Simulation summary

When TbNiCd(0 1 0) surface in Cmcm is calculated with RPBE, the adsorption energy of H by RPBE is -0.02 eV, the adsorption energy of CH3 by RPBE is 1.24 eV and the adsorption energy of H less that of CH3 by RPBE is -1.26 eV.
We ran RPBE on MgRhSi(1 0 1) surface in Pnma and found that its adsorption energy of H by RPBE is -0.39 eV, its adsorption energy of CO by RPBE is -1.27 eV and its adsorption energy of H less that of CO by RPBE is 0.88 eV.
We ran RPBE on Ni5CuGe2(1 1 2) surface in P4/mmm and found that its adsorption energy of H by RPBE is -0.70 eV, its adsorption energy of CH3 by RPBE is 0.60 eV and its adsorption energy of H less that of CH3 by RPBE is -1.29 eV.
We ran RPBE on the (111) surface of β-ZrSi in Cmcm and found that its adsorption energy of H by RPBE is -0.15 eV, its adsorption energy of N by RPBE is -0.93 eV and its adsorption energy of H less that of N by RPBE is 0.77 eV.
We ran RPBE on the (112) surface of ZrCu2Si2 in I4/mmm and found that its adsorption energy of H by RPBE is -0.35 eV.
We ran RPBE on Cr5Ge3(1 0 0) surface in I4/mcm and found that its adsorption energy of H by RPBE is -0.34 eV, its adsorption energy of N by RPBE is 0.00 eV and its adsorption energy of H less that of N by RPBE is -0.34 eV.